Calculated properties

* bare Ru(0001), tricarbonyl(trimethylenemethane)ruthenium adsorbed on a full inhibitor layer of aniline (bound by aniline → C6H6N* + ½ H2; 1.9 per nm²), less one molecule per cell,, 1.57 nm² cell: rev-vdW-DF2//r2SCAN+rVV10 (remark: not checked against measurements) molecular adsorption energy (negative if bound) -3.39 eV
* amorphous TiO2 with 4.1 OH/nm², tetrakis(dimethylamido)titanium adsorbed on a full inhibitor layer of acetic acid (bound by AcOH + OH* → C2H3O2* + H2O; 4.1 per nm²), less one molecule per cell,, in-plane cell area 1.46 nm²: rev-vdW-DF2//r2SCAN+rVV10 (remark: not checked against measurements; one patch of a glass that a learned potential made) molecular adsorption energy (negative if bound) -0.74 eV
* bare (110) face of tungsten, methoxo(methyl)bis(methylcyclopentadienyl)hafnium adsorbed on a full inhibitor layer of (dimethylamino)trimethylsilane (bound by SiMe3(NMe2) → SiC5H14N* + ½ H2; 2.0 per nm²), less one molecule per cell,, in-plane cell area 1.48 nm²: optB88-vdW//r2SCAN+rVV10 (remark: not checked against measurements) molecular adsorption energy (negative if bound) -1.62 eV
* β-Si3N4(0001) with 6.0 OH and 6.0 NH per nm², trichloro(cyclopentadienyl)hafnium adsorbed, 1.50 nm² cell: optB88-vdW//r2SCAN+rVV10 (remark: not checked against measurements; includes a surface proton's move; the slab has a lower form) molecular adsorption energy (negative if bound) -1.25 eV
* methylated a-SiO2 slab modeling SiOCH, bearing 2.8 Si-CH3 groups and 1.4 OH groups per nm², thiophene adsorbed, in-plane cell area 1.45 nm²: ωB97M-V//r2SCAN+rVV10 (remark: not checked against measurements; one patch of a glass that a learned potential made; the slab may have a lower form) molecular adsorption energy (negative if bound) -0.62 eV
* amorphous Al2O3 with 7.2 OH per nm², Mo(C6H6)2 adsorbed on a full inhibitor layer of (dimethylamino)trimethylsilane (bound by SiMe3(NMe2) + H* → SiC3H9* + C2H7N; 2.7 per nm²), less one molecule per cell,, 1.11 nm² cell: r2SCAN+rVV10 (remark: not checked against measurements; a structure isn't fully relaxed; one patch of a glass that a learned potential made; the slab has a lower form) molecular adsorption energy (negative if bound) -1.00 eV
* clean TiN(100), H2 adsorbed on a full inhibitor layer of bis(dimethylamino)dimethylsilane (bound by SiMe2(NMe2)2 → SiC4H12N* + C2H6N*; 1.1 per nm²), in-plane cell area 1.78 nm²: rev-vdW-DF2//r2SCAN+rVV10 (remark: r2SCAN+rVV10 missed its lab check on layers' densities and losses) molecular adsorption energy (negative if bound) -0.02 eV
* fluorine-functionalized amorphous HfO2 at a coverage of 6.7 F/nm², RuO4 adsorbed, in-plane cell area 1.19 nm²: optB88-vdW//r2SCAN+rVV10 (remark: not checked against measurements; one patch of a glass that a learned potential made; the slab has a lower form) molecular adsorption energy (negative if bound) -0.96 eV
* NH2/OH/NH-terminated amorphous Si2N2O (1.7, 3.4 and 3.4 groups/nm², respectively), SiH3Cl adsorbed, in-plane cell area 1.18 nm²: ωB97M-V//r2SCAN+rVV10 (remark: not checked against measurements; one patch of a glass that a learned potential made; the slab has a lower form) molecular adsorption energy (negative if bound) -0.49 eV
* bare Cu(111), butylsilane adsorbed, 0.88 nm² cell: optB88-vdW//r2SCAN+rVV10 (remark: not checked against measurements) molecular adsorption energy (negative if bound) -0.47 eV
* bare Mo(110), MoOCl4 adsorbed on a full inhibitor layer of ethanol (bound by EtOH → C2H5O* + ½ H2; 5.9 per nm²), less one molecule per cell,, 1.54 nm² cell: optB88-vdW//r2SCAN+rVV10 (remark: not checked against measurements; the adsorbed precursor is ionized, so this holds only at about one per cell; the reference layer relaxed to a lower form) molecular adsorption energy (negative if bound) -2.72 eV
* dimerized (100) face of Si0.5Ge0.5 (2×1 reconstruction, every dimer atom singly H-terminated), SiH4 adsorbed, in-plane cell area 1.22 nm²: r2SCAN+rVV10 (remark: not checked against measurements; one random arrangement of the alloy) molecular adsorption energy (negative if bound) -0.20 eV
* bare (0001) face of cobalt, HfCl4 adsorbed on a full inhibitor layer of bis(dimethylamino)dimethylsilane (bound by SiMe2(NMe2)2 → SiC6H17N2* + ½ H2; 0.7 per nm²), in-plane cell area 1.47 nm²: r2SCAN+rVV10 (remark: not checked against measurements) molecular adsorption energy (negative if bound) -2.40 eV
* H-passivated Si(100)-2×1 with each dimer atom bonded to one H, aniline adsorbed, in-plane cell area 1.18 nm²: HSE06-D3(BJ)//r2SCAN+rVV10 (remark: not checked against measurements) molecular adsorption energy (negative if bound) -0.48 eV